At the DFT-HSE06 level, nitrogen-site sulfur complexed with a vacancy on the nitrogen sublattice in cubic BN (remark: S_N–v_N(-2) can rearrange into a lower defect; S_N–v_N(-2) has rearranged away from the named sites; S_N–v_N can rearrange into a lower defect; v_N can rearrange into a lower defect) shows an Eb (positive means attraction) for EF at the CBM of 3.75 eV.
According to DD-RSH-CAM, a vacancy on the oxygen sublattice in orthorhombic CaTiO3 (No. 62) (Wyckoff 4c, x = 0.48, y = 0.25, z = 0.58) (remark: further charges may be stable; By its imaginary polar vibration the perfect crystal would distort at 0 K, and these numbers are for the undistorted form) has a double donor level (+2/+1) above Ev of 4.94 eV, a double donor level (+2/+1) below Ec of 0.00 eV, a donor level (+1/0) above Ev of 4.94 eV and a donor level (+1/0) below Ec of 0.00 eV.
At the DFT-HSE06 level, carbon-site boron complexed with carbon-site nitrogen in 4H-SiC (No. 186) shows a donor level (+1/0) above Ev of 0.20 eV and a donor level (+1/0) below Ec of 2.94 eV.
According to r2SCAN with HSE06 band edges, copper-site magnesium in kesterite Cu2ZnSnS4 (2c site at fractional coordinates (0, 0.5, 0.25), growth optimized for forming this defect) has a ΔHf (EF = E_VBM + Eg/2) of 0.53 eV.